Computed values

## c-elemental silicon, As_Si-F_i, charge +1, spin 1/2, about Cs symmetry, nucleus: Si with 1 F at 1.84 Å, 2 Si at 2.32 Å and 1 As at 2.40 Å, with the most spin
PBEsol on HSE06 geometries results
remark: this charge is never the stable one; probably depends on the cell's size
net spin on the atom (in its Voronoi cell): 0.174 electrons

## 4H-carborundum, F_C-V_C, 4H polytype, charge +2, spin 1/2, on the quasi-cubic site of C and the quasi-cubic site of C, about C1 symmetry, nucleus: F with 2 Si at 1.88 to 1.90 Å, part of the defect, 3.73 Å from the atom with the most spin
r2SCAN on HSE06 geometries results
net spin on the atom (in its Voronoi cell): -0.004 electrons

## m-hafnium(IV) oxide, Co_Hf defect, charge 0, spin 5/2, about C1 symmetry, nucleus: Co with 6 O at 1.85 to 2.14 Å, part of the defect and with the most spin
r2SCAN on HSE06 geometries results
remark: a lower, rearranged state exists
net spin on the atom (in its Voronoi cell): 3.109 electrons

## beta-trisilicon tetranitride in P6_3/m, Cr_Si defect, charge -1, spin 3/2, about Cs symmetry, nucleus: Si with 4 N at 1.68 to 1.75 Å, 3.01 Å from the atom with the most spin
DD-PBE0 on HSE06 geometries results
net spin on the atom (in its Voronoi cell): 0.006 electrons

## low quartz (silicon(IV) oxide), F_i defect, charge 0, spin 1/2, about C1 symmetry, nucleus: Si with 1 F at 1.62 Å and 4 O at 1.62 to 2.04 Å, 2.04 Å from the atom with the most spin
r2SCAN on HSE06 geometries results
net spin on the atom (in its Voronoi cell): -0.009 electrons